Compound	Symmetry	Theory	Shear modulus G [GPa]	Modulus of elasticity [GPa]	Poisson's ratio	Density [g/cm³]	Bulk modulus B [GPa]	Universal elastic anisotropy index
Mg3Ta2O8	#15	r²SCAN	47.1	124	0.31	5.84	107	0.96
FePdSbO6	#163	r²SCAN+U	94.3	243	0.29	6.45	183	0.44